HgInTe2 [R-3m] | r2SCAN+rVV10 | modulus of rigidity 23 GPa | Young's modulus 61 GPa
BaY2WTe6 [P-1] | r2SCAN | mean atomic volume 36.7 Å3/atom
Co2Sc2Se5 [C2/m] | r2SCAN+rVV10 | net magnetic moment μ 0.00 μB per atom
MnGeTeO6 [P321] | HSE06+D3 | largest site-resolved magnetic moment 4.18 μB | saturation magnetization 0.00 T | energy gain of the FM state over the most stable alternative spin configuration -7 meV per magnetic atom
K3NaAg4(NO3)4F4 [P1] | r2SCAN | formation energy -1.05 eV/atom
wurtzite beryllium telluride | r2SCAN | D_calc 5.01 g/cm³ | energy above the convex hull of competing phases 6 meV per atom | cohesive energy 3.49 eV/atom [expt.: BeTe (F-43m): cohesive energy 661 kJ/mol (heats of formation); BeTe (zincblende, F-43m): density 5.09 g/cm³ (calculated (X-ray) density)]
Mg3VO4 [Pm-3m] | r2SCAN | D_calc 4.10 g/cm³ | energy above the convex hull of competing phases 31 meV per atom | cohesive energy 5.41 eV/atom
CsLiGe2 (100) surface [Fd-3m] | r2SCAN | specific surface energy 0.32 J m⁻²
Mn6CN2 [I41/amd] | r2SCAN+rVV10 | D_calc 6.27 g/cm³ | cohesive energy 4.58 eV/atom | DOS at E_F 0.368 per eV per atom
Ag2HfTiO5 [I4/mmm] | r2SCAN | formation energy -2.19 eV/atom
NiFe3O5F [P21] | r2SCAN+U | modulus of rigidity 78 GPa | Young's modulus 206 GPa
CoPtGa2O6 [Pbam] | r2SCAN+U | net magnetic moment μ 0.00 μB per atom
MgBeSe2 [I-42d] | r2SCAN | formation energy -1.16 eV/atom
ZnGa2SiS6 [Pna21] | r2SCAN+rVV10 | net magnetic moment μ 0.00 μB per atom
Fe2TaSi [Fm-3m], compare: mixture | PBEsol against the same mixture relaxed again | PBEsol energy relative to the mixture of competing phases 30 meV per atom
Cr2ZrSe5 [Cmc21] | r2SCAN+rVV10 | net magnetic moment μ 0.75 μB per atom
Nb2Mn3Be [R-3m] | linear response in PBEsol | λ 0.62
Rh4O3 [P42/nmc] | r2SCAN | D_calc 9.12 g/cm³ | energy above the convex hull of competing phases 209 meV per atom | cohesive energy 4.76 eV/atom | DOS at E_F 0.87 per eV per atom
SrScZrAs3 [P21/m] | SCAN | D_calc 5.31 g/cm³ | DOS at E_F 0.14 per eV per atom
In2RuO5 [C2/c] | r2SCAN | largest site-resolved magnetic moment 1.13 μB | saturation magnetization 0.00 T | energy gain of the FM state over the most stable alternative spin configuration -13 meV per magnetic atom
C11b niobium disilicide (110) surface | r2SCAN | E_vac − E_F 3.89 eV [expt.: NbSi2 (P6222): work function 4.2 eV]
B3PS2 [R3m] | r2SCAN+rVV10 | mean atomic volume 13.0 Å3/atom
Sc2ZrNbN5 [P-1], treated as non-magnetic | r2SCAN | D_calc 5.07 g/cm³ | cohesive energy 6.64 eV/atom
K2CuCo2(SH)S3 [Aem2] | r2SCAN | net magnetic moment μ 0.00 μB per atom